Calculated properties

BaSrPb2Br8 (space group Pmmm) | HSE06 | calculated direct band gap 3.53 eV | calculated E_gap with SO coupling 3.09 eV | calculated spin-orbit-corrected direct band-gap energy 3.09 eV
Pt2Ni3Fe3 (space group Pmmm) | r2SCAN | magnetic moment per atom 1.55 μB per atom